Relaxed structures from a DFT study of interstitial H near the interface of amorphous Al2O3 on bixbyite In2O3(001)

They can include metastable forms and reference structures, such as a clean host or a free molecule. Learned potentials proposed many of the starting structures, and made any amorphous part.

A periodic cell (Al44HIn48O138, charge +1), relaxed in r2SCAN:
231
Lattice="10.1571 0 0 0 10.1571 0 0 0 26.5713" pbc="T T T"
O 6.508 4.048 0.113
O 1.976 4.527 0.28
O 3.889 9.479 0.347
In 2.685 7.779 0.952
In 7.887 2.705 1.11
In 0.093 4.971 1.075
In 7.608 7.764 1.139
In 0.219 9.84 1.063
In 5.299 0.582 1.245
In 2.712 2.793 1.237
In 5.351 5.442 1.251
O 9.32 1.252 2.087
O 1.203 6.448 2.138
O 6.316 9.107 2.131
O 4.21 4.042 2.226
O 4.012 6.801 2.334
O 1.725 9.177 2.409
O 3.669 1.346 2.544
O 8.747 4.147 2.474
O 6.796 6.349 2.519
O 9.079 8.67 2.464
O 6.511 1.754 2.618
O 1.377 3.642 2.681
In 7.83 0.133 3.316
In 2.659 5.256 3.308
In 0.483 7.772 3.644
In 9.979 2.686 3.674
In 5.52 7.772 3.662
In 4.922 2.687 3.757
In 2.664 0.167 3.984
In 7.795 5.237 4.051
O 1.349 1.714 4.828
O 6.444 3.694 4.822
O 9.107 6.824 4.801
O 4.006 8.738 4.755
O 8.743 1.281 4.863
O 3.658 4.153 4.901
O 1.732 6.366 4.879
O 6.793 9.205 4.852
O 6.32 6.453 5.233
O 1.249 9.122 5.205
O 4.098 1.349 5.276
O 9.208 4.044 5.256
In 0.152 0.506 6.21
In 2.683 2.72 6.213
In 7.776 2.708 6.215
In 5.218 4.916 6.226
In 0.157 5.602 6.212
In 2.67 7.792 6.204
In 7.754 7.792 6.201
In 5.227 9.978 6.197
O 6.336 1.374 7.174
O 1.265 4.066 7.199
O 4.098 6.456 7.194
O 9.185 9.132 7.178
O 3.637 9.219 7.544
O 1.711 1.296 7.577
O 9.108 1.74 7.635
O 6.796 4.139 7.551
O 8.732 6.377 7.556
O 1.337 6.839 7.649
O 6.408 8.763 7.623
O 4.017 3.683 7.668
In 7.753 0.177 8.385
In 2.68 5.265 8.416
In 0.49 2.72 8.738
In 5.569 2.72 8.749
In 4.856 7.809 8.738
In 9.947 7.799 8.755
In 2.665 0.174 9.092
In 7.762 5.263 9.078
O 6.408 6.842 9.836
O 6.793 1.294 9.932
O 4.014 1.744 9.902
O 9.113 3.682 9.858
O 1.318 8.77 9.915
O 8.713 9.232 9.939
O 1.703 4.157 9.972
O 3.624 6.404 9.964
O 1.238 1.384 10.347
O 6.359 4.079 10.299
O 9.186 6.456 10.339
O 4.072 9.162 10.322
In 5.202 0.54 11.277
In 2.675 2.72 11.287
In 7.779 2.729 11.251
In 0.135 4.896 11.285
In 5.232 5.628 11.257
In 2.677 7.833 11.308
In 7.719 7.805 11.266
In 0.103 10.022 11.291
O 4.124 4.063 12.147
O 6.271 9.143 12.223
O 1.241 6.428 12.349
O 9.161 1.383 12.388
O 6.423 1.819 12.62
O 8.738 4.141 12.619
O 6.778 6.38 12.614
O 9.079 8.796 12.65
O 1.354 3.634 12.749
O 3.999 6.876 12.708
O 1.651 9.231 12.704
O 3.622 1.351 12.775
In 7.646 0.15 13.413
In 2.729 5.246 13.411
In 4.934 2.772 13.782
In 0.382 7.74 13.754
In 9.961 2.756 13.882
In 5.519 7.754 13.899
In 7.85 5.313 14.141
In 2.562 0.244 14.2
O 3.818 4.159 14.816
O 8.925 6.989 14.823
O 4.1 9.045 14.918
O 6.959 8.992 14.89
O 0.918 1.279 15.089
O 6.659 3.619 15.07
H 2.522 8.335 15.148
O 8.533 1.244 15.217
O 5.681 1.263 15.195
O 9.311 4.151 15.314
O 2.152 6.059 15.327
O 6.114 6.208 15.31
O 1.575 8.478 15.416
Al 7.092 2.056 15.795
Al 8.017 8.072 15.896
Al 4.728 0.093 16.074
Al 9.848 0.488 16.19
O 3.244 1.071 16.247
Al 3.045 4.78 16.307
Al 6.008 4.772 16.279
O 1.554 3.743 16.41
Al 0.024 4.694 16.719
O 9.29 9.064 16.721
Al 1.901 2.033 16.826
Al 1.676 7.091 16.764
O 4.636 4.039 17.138
O 0.047 6.429 17.186
O 7.464 4.852 17.392
O 7.224 7.662 17.402
O 5.561 9.847 17.549
O 0.534 1.142 17.607
O 7.238 2.043 17.552
O 2.814 5.965 17.705
O 1.443 8.393 18.039
O 9.742 3.887 18.327
Al 9.846 8.126 18.328
Al 7.971 3.433 18.43
Al 7.652 6.299 18.399
O 2.449 2.754 18.495
Al 4.173 3.179 18.6
Al 5.857 8.251 18.57
Al 6.452 0.782 18.722
O 4.127 7.946 18.921
Al 0.718 0.694 19.34
O 6.216 6.55 19.333
Al 2.592 8.676 19.344
O 4.963 1.75 19.363
Al 1.083 3.584 19.382
Al 3.35 6.173 19.441
O 8.937 6.938 19.467
O 9.671 9.534 19.547
O 6.758 9.384 19.616
O 6.901 3.882 19.721
O 4.283 4.53 19.697
O 2.419 0.23 19.756
O 7.683 1.423 20.005
O 0.305 2.193 20.217
O 1.86 4.876 20.27
O 2.143 7.311 20.343
Al 5.958 5.312 20.593
Al 8.196 9.831 20.658
Al 3.939 0.988 20.788
Al 6.523 2.553 20.938
O 4.338 6.269 21.209
Al 8.594 6.784 21.271
O 3.121 2.459 21.526
Al 3.736 4.21 21.465
Al 9.316 2.271 21.635
O 5.556 1.219 21.736
O 7.33 5.672 21.714
Al 1.674 6.15 21.673
O 5.484 3.936 21.808
O 7.9 8.37 21.797
O 3.743 9.498 21.768
O 9.188 0.523 22
O 10.066 6.114 22.03
O 7.795 2.945 22.109
Al 4.003 7.717 22.196
O 0.184 3.396 22.556
O 2.537 4.668 22.706
Al 1.864 2.853 22.848
O 1.499 0.969 22.939
O 2.424 7.34 22.882
Al 6.951 4.237 23.095
Al 2.943 10.149 23.208
Al 0.016 0.065 23.401
Al 9.963 4.962 23.436
Al 6.954 8.296 23.351
Al 5.743 1.186 23.487
O 5.229 7.755 23.492
O 0.123 8.563 23.95
O 6.921 10.027 23.978
O 4.119 0.924 24.12
O 6.18 2.734 24.163
O 8.434 4.669 24.18
O 6.133 5.408 24.157
O 7.963 7.374 24.437
O 1.71 3.137 24.624
O 0.88 5.863 24.575
Al 1.771 7.706 24.557
O 2.503 9.358 24.665
O 9.509 1.062 24.77
Al 4.845 6.373 24.893
Al 2.356 4.872 25.17
O 4.136 4.596 25.321
Al 7.491 5.795 25.275
Al 7.941 0.365 25.376
Al 9.457 7.778 25.399
O 3.152 6.818 25.461
Al 0.491 2.252 25.577
Al 5.292 3.275 25.583
Al 3.242 0.481 25.755
O 6.036 6.746 26.288
O 0.889 8.075 26.324
O 8.623 9.159 26.305
O 4.237 2.016 26.432
O 1.606 1.17 26.536
O 6.955 1.19 26.511
O 8.803 6.347 26.545
O 9.61 3.234 26.55

A periodic cell (Al44HIn48O138, charge +1), relaxed in r2SCAN:
231
Lattice="10.1571 0 0 0 10.1571 0 0 0 26.5713" pbc="T T T"
O 6.513 4.046 0.109
O 1.975 4.526 0.266
O 3.891 9.474 0.342
In 2.687 7.774 0.947
In 7.888 2.703 1.11
In 0.096 4.969 1.071
In 7.611 7.76 1.138
In 0.221 9.836 1.06
In 5.299 0.578 1.244
In 2.715 2.795 1.228
In 5.353 5.438 1.248
O 9.323 1.249 2.083
O 1.207 6.447 2.131
O 6.319 9.104 2.126
O 4.212 4.038 2.221
O 4.015 6.798 2.329
O 1.729 9.175 2.403
O 3.671 1.346 2.538
O 8.75 4.144 2.471
O 6.798 6.345 2.516
O 9.082 8.668 2.46
O 6.513 1.751 2.616
O 1.38 3.642 2.674
In 7.834 0.131 3.312
In 2.664 5.254 3.303
In 0.489 7.771 3.639
In 9.983 2.684 3.668
In 5.524 7.769 3.656
In 4.925 2.686 3.753
In 2.668 0.165 3.978
In 7.799 5.234 4.046
O 4.01 8.736 4.747
O 1.354 1.714 4.822
O 6.448 3.692 4.817
O 9.112 6.82 4.79
O 6.796 9.203 4.844
O 8.748 1.28 4.858
O 3.663 4.152 4.899
O 1.739 6.366 4.871
O 9.214 4.041 5.249
O 6.323 6.45 5.228
O 1.257 9.121 5.199
O 4.102 1.347 5.27
In 0.16 0.509 6.205
In 2.689 2.719 6.208
In 7.783 2.707 6.21
In 5.225 4.912 6.225
In 0.166 5.596 6.201
In 2.679 7.791 6.198
In 7.759 7.789 6.191
In 5.233 9.976 6.188
O 6.339 1.374 7.167
O 1.272 4.064 7.196
O 4.106 6.453 7.194
O 9.188 9.133 7.155
O 6.803 4.133 7.546
O 8.74 6.373 7.541
O 3.646 9.221 7.534
O 1.72 1.299 7.573
O 9.118 1.743 7.632
O 1.349 6.831 7.632
O 6.416 8.762 7.613
O 4.025 3.678 7.667
In 7.756 0.181 8.37
In 2.687 5.263 8.413
In 0.5 2.725 8.741
In 5.574 2.712 8.749
In 4.865 7.812 8.73
In 9.963 7.803 8.724
In 2.682 0.184 9.087
In 7.783 5.25 9.066
O 6.418 6.827 9.812
O 6.793 1.284 9.93
O 4.019 1.755 9.93
O 9.124 3.684 9.863
O 1.333 8.773 9.869
O 8.727 9.232 9.904
O 1.718 4.165 9.974
O 3.629 6.404 9.969
O 1.255 1.395 10.342
O 6.369 4.067 10.288
O 9.215 6.458 10.315
O 4.093 9.167 10.308
In 5.242 5.606 11.234
In 7.739 7.805 11.216
In 5.2 0.543 11.295
In 2.679 2.724 11.317
In 7.782 2.719 11.251
In 0.152 4.917 11.289
In 2.684 7.846 11.295
In 0.114 10.022 11.256
O 4.141 4.065 12.178
O 6.28 9.128 12.211
O 9.175 1.387 12.361
O 1.237 6.462 12.415
O 6.418 1.809 12.63
O 8.741 4.144 12.61
O 6.828 6.352 12.559
O 9.07 8.793 12.597
O 1.688 9.24 12.611
O 1.36 3.691 12.735
O 4.036 6.897 12.7
O 3.606 1.332 12.847
In 7.675 0.128 13.403
In 2.743 5.299 13.409
In 4.92 2.759 13.828
In 5.63 7.683 13.822
In 0.361 7.833 13.792
In 9.951 2.787 13.861
In 7.876 5.314 14.137
In 2.406 0.252 14.223
O 3.76 4.203 14.824
O 8.897 7.014 14.856
O 6.926 8.953 14.876
O 4.07 8.948 15.031
O 0.979 1.592 15.11
O 6.679 3.526 15.079
O 8.603 1.102 15.191
O 5.699 1.189 15.193
O 6.1 6.102 15.231
O 9.291 4.165 15.317
H 3.49 8.21 15.31
O 0.983 9.16 15.279
O 2.388 6.455 15.393
Al 7.166 1.946 15.775
Al 7.977 8.085 15.95
Al 4.691 0.142 16.14
Al 10.054 0.245 16.078
O 3.231 1.108 16.222
Al 6.062 4.71 16.27
Al 3.104 4.888 16.332
O 1.574 3.925 16.414
Al 1.853 2.13 16.726
Al 10.129 4.696 16.742
Al 1.689 7.043 16.927
O 9.112 9.07 16.925
O 4.651 4.071 17.134
O 0.062 6.415 17.196
O 7.489 4.833 17.401
O 7.052 7.569 17.35
O 0.591 1.089 17.54
O 7.239 2.024 17.537
O 5.522 9.852 17.585
O 2.829 5.952 17.797
O 1.446 8.428 18.018
O 9.742 3.868 18.337
Al 7.976 3.396 18.442
Al 7.605 6.292 18.402
Al 9.816 8.19 18.374
O 2.437 2.787 18.451
Al 4.165 3.191 18.59
Al 5.842 8.248 18.588
Al 6.472 0.782 18.718
O 4.118 7.956 18.957
Al 0.753 0.724 19.284
O 4.973 1.767 19.361
Al 1.096 3.594 19.382
O 6.203 6.554 19.384
O 8.9 6.968 19.447
Al 2.584 8.689 19.37
Al 3.382 6.184 19.503
O 6.81 9.378 19.587
O 9.736 9.554 19.611
O 2.446 0.248 19.745
O 6.904 3.883 19.721
O 4.291 4.524 19.713
O 7.697 1.436 19.997
O 0.32 2.195 20.205
O 1.876 4.858 20.315
O 2.108 7.309 20.334
Al 5.96 5.295 20.612
Al 8.222 9.841 20.665
Al 3.942 0.991 20.78
Al 6.52 2.552 20.936
O 4.317 6.271 21.225
Al 8.58 6.788 21.266
O 3.119 2.452 21.532
Al 3.724 4.199 21.475
Al 9.319 2.275 21.621
O 5.561 1.209 21.729
O 7.33 5.668 21.725
Al 1.666 6.153 21.684
O 5.479 3.93 21.818
O 7.9 8.374 21.797
O 3.738 9.493 21.767
O 9.171 0.538 22.018
O 10.055 6.115 22.021
O 7.796 2.948 22.102
Al 4.003 7.722 22.217
O 0.185 3.401 22.547
O 2.546 4.662 22.741
O 1.491 0.968 22.938
Al 1.858 2.847 22.853
O 2.417 7.344 22.881
Al 6.953 4.226 23.102
Al 2.937 10.154 23.203
Al 0.009 0.068 23.404
Al 9.954 4.961 23.43
Al 6.958 8.293 23.354
Al 5.744 1.18 23.483
O 5.234 7.751 23.499
O 0.12 8.564 23.949
O 6.919 10.022 23.982
O 4.117 0.925 24.113
O 6.183 2.726 24.163
O 8.433 4.659 24.186
O 6.132 5.4 24.16
O 7.965 7.364 24.434
O 1.704 3.126 24.626
O 0.873 5.864 24.566
Al 1.768 7.708 24.558
O 2.504 9.357 24.659
O 9.508 1.058 24.779
Al 4.846 6.364 24.897
Al 2.356 4.865 25.15
O 4.138 4.591 25.328
Al 7.49 5.786 25.279
Al 7.94 0.36 25.379
Al 9.457 7.772 25.396
O 3.152 6.815 25.451
Al 0.488 2.247 25.583
Al 5.295 3.271 25.581
Al 3.244 0.478 25.752
O 6.037 6.743 26.287
O 0.89 8.072 26.318
O 8.623 9.152 26.303
O 4.239 2.011 26.428
O 1.607 1.165 26.536
O 6.954 1.187 26.512
O 8.804 6.343 26.545
O 9.609 3.231 26.553

A periodic cell (Al44HIn48O138, charge -1), relaxed in r2SCAN:
231
Lattice="10.1571 0 0 0 10.1571 0 0 0 26.5713" pbc="T T T"
O 6.471 4.022 0.118
O 1.936 4.496 0.214
O 3.868 9.468 0.343
In 2.669 7.754 0.928
In 0.078 4.957 1.045
In 0.2 9.816 1.047
In 7.862 2.689 1.104
In 7.588 7.747 1.126
In 5.278 0.571 1.24
In 2.692 2.792 1.211
In 5.331 5.433 1.243
O 9.308 1.234 2.078
O 1.194 6.428 2.12
O 6.302 9.094 2.121
O 4.186 4.033 2.213
O 3.999 6.792 2.327
O 1.714 9.162 2.394
O 3.652 1.344 2.532
O 8.735 4.133 2.461
O 6.783 6.333 2.509
O 9.067 8.651 2.452
O 6.495 1.739 2.615
O 1.363 3.637 2.658
In 7.825 0.121 3.311
In 2.649 5.244 3.305
In 0.483 7.761 3.634
In 9.973 2.674 3.664
In 5.517 7.76 3.66
In 4.912 2.684 3.752
In 2.66 0.157 3.975
In 7.795 5.228 4.045
O 4.004 8.732 4.74
O 1.352 1.712 4.816
O 6.446 3.684 4.809
O 9.109 6.813 4.782
O 6.793 9.193 4.836
O 8.744 1.275 4.851
O 3.66 4.146 4.893
O 1.733 6.365 4.865
O 9.216 4.037 5.241
O 6.326 6.444 5.222
O 1.253 9.117 5.192
O 4.099 1.34 5.261
In 0.163 0.506 6.215
In 2.692 2.712 6.219
In 7.785 2.705 6.222
In 5.23 4.906 6.234
In 0.164 5.592 6.214
In 2.679 7.788 6.208
In 7.764 7.786 6.201
In 5.235 9.976 6.197
O 6.345 1.374 7.162
O 1.28 4.059 7.192
O 4.109 6.452 7.177
O 9.194 9.127 7.152
O 6.815 4.139 7.54
O 8.746 6.37 7.532
O 3.652 9.219 7.527
O 1.731 1.289 7.569
O 9.131 1.739 7.625
O 1.349 6.826 7.631
O 6.42 8.766 7.6
O 4.038 3.672 7.657
In 7.764 0.177 8.394
In 2.699 5.257 8.431
In 4.881 7.809 8.744
In 0.517 2.714 8.763
In 5.587 2.717 8.774
In 9.971 7.801 8.753
In 2.702 0.186 9.105
In 7.79 5.263 9.087
O 9.137 3.684 9.848
O 6.444 6.845 9.795
O 6.809 1.297 9.925
O 4.032 1.754 9.921
O 3.657 6.403 9.944
O 1.357 8.776 9.868
O 8.748 9.228 9.906
O 1.735 4.139 9.971
O 1.277 1.386 10.345
O 6.386 4.077 10.283
O 9.23 6.45 10.308
O 4.117 9.175 10.302
In 5.208 0.56 11.342
In 7.81 2.728 11.269
In 0.179 4.905 11.302
In 5.273 5.624 11.274
In 2.714 7.842 11.298
In 7.757 7.812 11.271
In 0.145 10.018 11.296
In 2.704 2.706 11.362
O 4.149 4.066 12.162
O 6.321 9.164 12.207
O 9.204 1.395 12.348
O 1.283 6.456 12.32
O 6.845 6.359 12.532
O 6.444 1.846 12.622
O 8.803 4.123 12.612
O 9.128 8.803 12.613
O 1.722 9.226 12.64
O 4.065 6.903 12.672
O 3.648 1.341 12.845
O 1.395 3.685 12.768
In 7.702 0.172 13.44
In 2.762 5.315 13.426
In 0.453 7.785 13.786
In 10.015 2.737 13.919
In 4.959 2.787 13.871
In 5.57 7.774 13.9
In 7.95 5.301 14.134
In 2.581 0.082 14.3
O 4.012 4.422 14.811
O 9.004 7.002 14.789
O 7.014 9.005 14.865
O 4.21 9.07 14.945
O 1.06 1.423 15.059
O 6.679 3.672 15.073
O 8.668 1.209 15.182
O 5.816 1.284 15.203
O 6.461 6.319 15.199
O 2.137 6.328 15.27
O 9.37 4.151 15.35
O 1.117 8.945 15.44
Al 7.236 2.108 15.787
Al 7.949 7.967 15.886
Al 4.802 0.153 16.065
Al 10.107 0.183 16.072
O 3.325 1.129 16.237
Al 5.819 4.937 16.183
O 1.694 3.889 16.36
Al 3.207 5.021 16.358
H 4.619 6.101 16.554
Al 1.926 2.108 16.705
Al 0.132 4.779 16.701
Al 1.609 7.286 16.692
O 9.1 9.049 16.856
O 4.636 3.825 17.084
O 0.021 6.521 17.162
O 7.362 4.913 17.372
O 7.061 7.654 17.39
O 0.62 1.084 17.503
O 7.321 2.059 17.562
O 5.543 9.903 17.586
O 2.61 6.032 17.769
O 1.402 8.496 18.034
Al 7.955 3.539 18.347
O 9.761 3.96 18.292
Al 9.785 8.145 18.315
Al 7.545 6.329 18.388
O 2.408 2.747 18.49
Al 4.142 3.144 18.566
Al 5.809 8.291 18.568
Al 6.509 0.807 18.704
O 4.09 7.961 18.964
Al 0.731 0.701 19.238
O 5.002 1.787 19.417
Al 1.067 3.584 19.355
Al 3.316 6.197 19.412
O 6.184 6.598 19.425
O 8.87 6.944 19.446
Al 2.547 8.687 19.35
O 4.263 4.545 19.639
O 6.764 9.398 19.612
O 9.688 9.542 19.578
O 6.93 3.886 19.724
O 2.425 0.241 19.77
O 7.696 1.411 20.073
O 0.267 2.18 20.154
O 1.872 4.818 20.349
O 2.074 7.308 20.331
Al 5.917 5.277 20.57
Al 8.198 9.813 20.65
Al 3.911 0.988 20.774
Al 6.455 2.536 20.904
O 4.244 6.229 21.223
Al 8.528 6.76 21.233
Al 3.643 4.233 21.417
Al 9.21 2.238 21.523
O 3.075 2.454 21.518
O 7.274 5.654 21.738
Al 1.626 6.156 21.659
O 5.508 1.197 21.751
O 5.413 3.922 21.779
O 7.872 8.348 21.796
O 3.717 9.471 21.779
O 9.146 0.511 22.015
O 10.014 6.097 22.001
O 7.721 2.923 22.11
Al 3.961 7.697 22.185
O 0.114 3.356 22.495
Al 1.795 2.819 22.802
O 2.492 4.646 22.773
O 1.473 0.939 22.935
O 2.379 7.33 22.881
Al 6.902 4.224 23.063
Al 2.918 10.132 23.204
Al 6.921 8.272 23.331
Al 10.14 0.056 23.386
Al 9.916 4.924 23.387
Al 5.715 1.171 23.482
O 5.196 7.72 23.483
O 0.091 8.552 23.949
O 6.88 9.998 23.985
O 4.094 0.896 24.131
O 6.143 2.713 24.169
O 8.399 4.647 24.166
O 6.094 5.372 24.168
O 7.924 7.355 24.432
Al 1.737 7.693 24.547
O 1.642 3.091 24.59
O 0.82 5.846 24.553
O 2.469 9.344 24.666
O 9.479 1.027 24.782
Al 4.808 6.355 24.88
Al 2.306 4.817 25.073
O 4.09 4.581 25.311
Al 7.465 5.772 25.253
Al 7.91 0.333 25.368
Al 9.429 7.747 25.378
O 3.125 6.821 25.451
Al 0.451 2.222 25.569
Al 5.255 3.273 25.568
Al 3.217 0.464 25.746
O 6.005 6.731 26.28
O 0.856 8.051 26.32
O 8.595 9.127 26.298
O 4.213 2.005 26.427
O 1.581 1.154 26.533
O 6.941 1.158 26.519
O 9.576 3.209 26.544
O 8.773 6.321 26.534

A periodic cell (Al44HIn48O138, charge -1), relaxed in r2SCAN:
231
Lattice="10.1571 0 0 0 10.1571 0 0 0 26.5713" pbc="T T T"
O 6.563 4.015 0.123
O 1.952 4.517 0.187
O 3.868 9.409 0.325
In 2.646 7.707 0.903
In 0.089 4.936 1.007
In 7.879 2.664 1.135
In 7.58 7.702 1.129
In 0.203 9.78 1.06
In 5.266 0.526 1.243
In 2.708 2.789 1.169
In 5.279 5.385 1.159
O 9.309 1.197 2.091
O 1.183 6.393 2.116
O 6.298 9.058 2.122
O 4.199 3.991 2.219
O 3.981 6.749 2.29
O 1.714 9.113 2.397
O 3.647 1.307 2.522
O 8.765 4.11 2.468
O 6.75 6.275 2.486
O 9.06 8.61 2.458
O 6.496 1.695 2.625
O 1.38 3.592 2.638
In 7.821 0.079 3.31
In 2.651 5.202 3.284
In 0.481 7.718 3.629
In 5.508 7.7 3.633
In 4.908 2.64 3.742
In 9.989 2.641 3.655
In 2.664 0.113 3.959
In 7.784 5.186 4.022
O 4.009 8.681 4.725
O 1.355 1.667 4.811
O 6.444 3.635 4.809
O 9.107 6.764 4.772
O 6.791 9.142 4.832
O 8.749 1.23 4.851
O 3.655 4.1 4.892
O 1.736 6.315 4.853
O 9.21 3.989 5.236
O 6.324 6.395 5.212
O 1.261 9.07 5.189
O 4.104 1.289 5.258
In 0.165 0.459 6.201
In 2.696 2.66 6.208
In 7.786 2.653 6.207
In 5.231 4.853 6.22
In 0.166 5.539 6.19
In 2.688 7.737 6.187
In 7.763 7.736 6.184
In 5.242 9.923 6.183
O 9.193 9.08 7.135
O 6.348 1.319 7.168
O 1.276 4.004 7.185
O 4.114 6.399 7.16
O 6.813 4.078 7.54
O 8.749 6.317 7.519
O 3.664 9.164 7.517
O 1.736 1.238 7.563
O 9.131 1.692 7.623
O 1.355 6.77 7.607
O 6.431 8.714 7.603
O 4.041 3.615 7.659
In 7.768 0.132 8.39
In 2.697 5.201 8.404
In 4.891 7.751 8.727
In 9.984 7.752 8.714
In 0.515 2.661 8.752
In 5.593 2.659 8.771
In 2.717 0.132 9.087
In 7.799 5.194 9.064
O 6.452 6.77 9.787
O 1.374 8.717 9.833
O 6.82 1.254 9.944
O 4.043 1.698 9.935
O 9.13 3.613 9.868
O 3.663 6.34 9.911
O 8.781 9.183 9.881
O 1.73 4.094 9.962
O 1.285 1.329 10.328
O 6.396 4.016 10.293
O 9.237 6.387 10.275
O 4.13 9.12 10.298
In 5.281 5.557 11.245
In 7.799 7.744 11.217
In 2.689 2.664 11.334
In 7.798 2.673 11.306
In 0.143 4.837 11.295
In 2.718 7.776 11.262
In 0.166 9.957 11.271
In 5.216 0.5 11.352
O 6.427 9.126 12.099
O 4.167 3.993 12.171
O 1.247 6.397 12.298
O 9.248 1.353 12.371
O 6.847 6.347 12.553
O 4.067 6.775 12.594
O 9.166 8.716 12.584
O 1.72 9.142 12.59
O 6.434 1.772 12.689
O 1.349 3.632 12.729
O 8.752 4.092 12.655
O 3.604 1.337 12.846
In 2.734 5.27 13.342
In 7.775 0.089 13.37
H 4.289 9.084 13.73
In 0.444 7.692 13.813
In 5.594 7.754 13.794
In 4.894 2.769 13.887
In 10.015 2.75 13.974
In 7.863 5.301 14.162
In 2.62 10.153 14.188
O 3.666 4.26 14.835
O 8.914 7.003 14.813
O 7.015 8.978 14.819
O 6.635 3.533 15.108
O 8.682 1.212 15.175
O 1.252 1.566 15.196
O 6.065 6.125 15.159
O 2.162 6.586 15.179
O 5.575 1.212 15.296
O 1.009 9.104 15.289
O 9.34 4.21 15.361
Al 7.131 1.926 15.79
Al 8.061 8.124 15.926
O 3.475 9.264 16.024
Al 0 0.294 16.1
Al 5.995 4.783 16.273
Al 3.038 5.136 16.29
Al 2.312 7.923 16.433
Al 4.529 0.43 16.499
O 1.537 4.167 16.559
Al 10.05 4.898 16.824
Al 1.839 2.351 16.886
O 9.136 9.183 16.896
O 3.546 1.812 16.984
O 4.566 4.288 17.142
O 7.054 7.659 17.279
O 7.431 4.855 17.359
O 9.586 6.528 17.377
O 3.111 6.467 17.499
O 0.594 1.196 17.563
O 7.287 2.049 17.555
O 5.64 9.967 17.645
O 1.435 8.534 17.908
Al 7.785 6.382 18.254
Al 9.837 8.185 18.311
Al 4.024 3.128 18.422
Al 7.936 3.486 18.411
O 9.686 4.002 18.44
Al 5.929 8.329 18.538
O 2.237 2.97 18.648
Al 6.539 0.834 18.781
O 4.21 8.198 19.037
O 6.182 6.525 19.21
Al 0.736 0.805 19.302
Al 3.72 6.399 19.271
Al 2.565 8.763 19.266
O 4.992 1.853 19.425
Al 0.956 3.682 19.581
O 4.146 4.574 19.624
O 8.812 7.134 19.568
O 6.884 9.387 19.601
O 9.777 9.589 19.614
O 2.429 0.299 19.735
O 6.878 3.891 19.713
O 7.688 1.447 20.075
O 2.12 7.27 20.081
O 0.212 2.214 20.271
Al 5.922 5.291 20.504
O 1.762 4.778 20.709
Al 8.25 9.848 20.672
Al 3.917 1.032 20.764
Al 6.434 2.571 20.91
O 4.371 6.361 21.122
Al 8.446 6.854 21.28
Al 3.601 4.239 21.447
Al 1.484 6.38 21.45
O 3.057 2.438 21.526
Al 9.252 2.283 21.682
O 5.404 3.956 21.746
O 7.225 5.705 21.706
O 5.517 1.21 21.755
O 3.704 9.487 21.756
O 7.832 8.431 21.862
O 9.952 6.196 21.997
O 9.134 0.541 22.072
O 7.729 2.985 22.103
Al 3.997 7.724 22.166
O 0.188 3.388 22.619
O 2.353 7.31 22.736
Al 1.895 2.811 22.922
O 1.465 0.93 22.957
Al 6.868 4.277 23.033
O 2.835 4.447 23.096
Al 2.916 10.134 23.186
Al 10.147 0.04 23.415
Al 9.921 4.984 23.377
Al 6.892 8.322 23.38
Al 5.695 1.191 23.491
O 5.176 7.757 23.509
O 0.095 8.524 23.935
O 6.853 10.03 24.027
O 4.076 0.892 24.131
O 8.388 4.699 24.126
O 6.125 2.738 24.161
O 6.07 5.395 24.157
O 7.911 7.379 24.444
O 0.875 5.831 24.5
Al 1.734 7.628 24.472
O 2.486 9.282 24.618
O 1.707 2.986 24.703
O 9.477 0.999 24.807
Al 4.831 6.388 24.897
Al 2.42 4.762 25.013
Al 7.461 5.778 25.248
Al 7.903 0.331 25.398
O 3.129 6.779 25.35
Al 9.428 7.752 25.386
Al 0.459 2.169 25.608
Al 5.322 3.233 25.629
O 4.207 4.61 25.601
Al 3.208 0.41 25.736
O 6.033 6.753 26.281
O 0.862 8.027 26.305
O 8.595 9.12 26.318
O 4.233 1.956 26.435
O 6.926 1.167 26.531
O 8.789 6.31 26.516
O 1.58 1.077 26.561
O 9.583 3.172 26.558
